Calculated properties

DFT-r2SCAN gives silicon(IV) oxide (P3₁21) (α-quartz type, equibiaxial tensile strain in the (101̄0) plane, relaxed along the plane normal) (remark: on a k-mesh that may miss the band edges; past the peak, where the crystal may have given way) a calculated band gap at 23% biaxial strain of 3.17 eV. HSE06 on r²SCAN geometries predicts that an ordered alloy formed by replacing 1 out of every 8 Al atoms with B in aluminium nitride (P6₃mc) (wurtzite phase, neutral Al₇BN₈ cell with P3m1 symmetry, sheared on the (101̄0) plane in the [1̄21̄0] direction, all other stresses relaxed to zero) (remark: on a coarse k-mesh that may miss the band edges) has an E_LUMO − E_HOMO at the r²SCAN σ_max (0 in case of carrier doping by the impurity) of 4.87 eV. HSE06 on r²SCAN geometries predicts that trisilicon tetranitride (P6₃/m) (β-Si₃N₄ structure, uniaxial compression along [21̄1̄0], all other stress components relaxed) (remark: the structure may change to another form before the highest stress; on a coarse k-mesh that may miss the band edges) has a band gap at the r2SCAN maximum stress of 2.36 eV. DFT-HSE06 gives the Σ75 (7-51)[11-2] symmetric tilt grain boundary in diamond-cubic Si (remark: from thin grains and few k-points, so it can be tenths of an eV off) a calculated Eg of 1.41 eV, an E_HO − E_VBM(bulk) of -0.07 eV and an E_LUL − E_CBM,bulk of 0.21 eV. DFT-r2SCAN predicts that strontium titanium trioxide (Pm3̄m) (cubic perovskite phase, pure shear stress on the (110) plane in the [11̄0] direction) (remark: in r2SCAN the structure is unstable, or nearly so, even before it's strained; on a coarse k-mesh that may miss the band edges) has a band gap at the r2SCAN maximum stress of 1.64 eV. DFT-HSE06 gives the Σ33 (441)[1-10] symmetric tilt grain boundary in rock-salt MgO (remark: from thin grains and few k-points, so it can be tenths of an eV off) a calculated Eg of 4.30 eV, an E_HO − E_VBM(bulk) of 1.01 eV and an E_LUL − E_CBM,bulk of -1.22 eV. DFT-r2SCAN gives carbon (Fd3̄m) (under hydrostatic tension) (remark: on a coarse k-mesh that may miss the band edges) a band gap at the r2SCAN maximum stress of 3.26 eV. DFT-r2SCAN gives gallium monoarsenide (F4̄3m) (sheared along [112̄] on the (111) plane with hydrostatic pressure held at 4 GPa, remaining stresses relaxed, stress and strain referenced to the hydrostatically compressed crystal) (remark: on a k-mesh that may miss the band edges) a calculated bandgap under a shear strain of 0% of 1.31 eV, a calculated bandgap under a shear strain of 1.4% of 1.26 eV, a calculated bandgap under a shear strain of 3.5% of 1.18 eV, a calculated bandgap under a shear strain of 7% of 1.02 eV, a calculated bandgap under a shear strain of 10.5% of 0.71 eV and a calculated bandgap under a shear strain of 14% of 0.42 eV. HSE06 on r²SCAN geometries gives aluminum(III) oxide (R3̄c) (corundum prototype, [101̄0] tensile test, uniaxial stress state) (remark: on a coarse k-mesh that may miss the band edges) a band gap at the r2SCAN maximum stress of 6.76 eV. DFT-HSE06 gives free-standing monolayer GaS a calculated energy band gap of 3.24 eV. DFT-r2SCAN gives cleavage on the (100) plane of Ga2O3 (C2/m) (β-gallia-type structure, axes b < c < a, β = 104°, cut between atomic planes 1.83 Å apart, with O outermost on both sides) (remark: on a k-mesh that may miss the band edges) a calculated E_g with the two halves rigidly pulled apart by 1.05 Å of 2.57 eV, a calculated E_g with the two halves rigidly pulled apart by 1.4 Å of 2.52 eV, a calculated E_g with the two halves rigidly pulled apart by 1.9 Å of 2.51 eV, a calculated E_g with the two halves rigidly pulled apart by 2.6 Å of 2.56 eV and a calculated E_g with the two halves rigidly pulled apart by 3.6 Å of 2.62 eV. DFT-r2SCAN predicts that germanium (Fd3̄m) ([110] compression with full transverse and shear relaxation) (remark: on a k-mesh that may miss the band edges) has a calculated band-gap energy at 10% strain in compression of 0.00 eV, a calculated band-gap energy at 12% strain in compression of 0.00 eV, a calculated band-gap energy at 14% strain in compression of 0.00 eV, a calculated band-gap energy at 15% strain in compression of 0.00 eV, a calculated band-gap energy at 15.5% strain in compression of 0.00 eV and a calculated band-gap energy at 16% strain in compression of 0.00 eV.